First-principles data

crystal; symmetry; case; method; remark; E_form [eV/atom]; observed
Hf2Ta2S3Se5; Pm; sheet, 1 layer; rMS-RPBEl; doubtful: it includes the strain energy of another functional's geometry; -1.1; -
LiZnPO₄; No. 82; -; optB88-vdW; doubtful: it includes the strain energy of another functional's geometry; -2.2; -
LiMgLa₂Rh₂Si₄; No. 21; -; MS-PBEl; -; -0.7; -
ordered Cd₀.₈Zn₀.₂S; No. 44; -; SG4; doubtful: it includes the strain energy of another functional's geometry; -0.6; -
ZrTa₅NiGe₂; No. 38; -; OFR2; doubtful: it includes the strain energy of another functional's geometry; -0.3; -
Ta₂CrS₆; No. 12; -; DFT (PBEsol); doubtful: it includes the strain energy of another functional's geometry; -1.1; -
ordered Mg₀.₄Cd₀.₄Hg₀.₂Se₀.₂Te₀.₈; No. 5; -; PBEsol+D3; -; -0.5; -
Hf4Ta4Mn3Ru5; P-43m; -; DFT (PBEsol); -; -0.4; -
Sb₂H₈IBr; No. 99; -; vdW-DF-C09; -; -0.1; -
La2S3; R-3c; -; DFT-LDA; -; -2.2; La2S3 (phase not stated): formation enthalpy -289 kcal/mol (298 K)
Pd₆NiAg₂Sn₃; No. 12; -; r2SCAN meta-GGA; doubtful: it includes the strain energy of another functional's geometry; -0.3; -
La₂Ni₂Au; No. 65; -; HSE06 hybrid DFT; -; -0.5; -
Zr₄AlN₂; No. 63; -; HSE06 hybrid DFT; -; -1.3; -
ordered Hg₀.₂Zn₀.₈S₀.₄Te₀.₆; No. 160; -; mBEEF; doubtful: it includes the strain energy of another functional's geometry; -0.5; -
Sc₄SiTe₃; No. 139; -; HSE06 hybrid DFT; doubtful: it includes the strain energy of another functional's geometry; -1.2; -
Rb₂InBiI₆; No. 146; -; r2SCAN meta-GGA; -; -1.2; -
ordered Cd₀.₄Hg₀.₂Zn₀.₄Se; No. 160; -; r2SCAN meta-GGA; -; -0.7; -
BaAu₂; No. 141; -; HSE06 hybrid DFT; doubtful: it includes the strain energy of another functional's geometry; -0.7; -
BaSr4Ca8; C2/m; -; r²SCAN-L; doubtful: it includes the strain energy of another functional's geometry; 0.0; -
ordered In₀.₅Al₀.₅As₀.₅Sb₀.₅; No. 31; -; DFT-LDA; doubtful: it includes the strain energy of another functional's geometry; -0.2; -
Pd3PtS8; C2/m; -; HSE06 hybrid DFT; doubtful: it includes the strain energy of another functional's geometry; -0.2; -
ordered La₂CoSi₀.₅Ge₁.₅; No. 8; -; r2SCAN meta-GGA; -; -0.7; -
Cs₂PdAuO₄; No. 38; -; SevenNet-l3i5 (machine-learned potential); -; -0.8; -
NbV₅W₄; No. 123; -; PET-OMAD-S (machine-learned potential); -; -0.1; -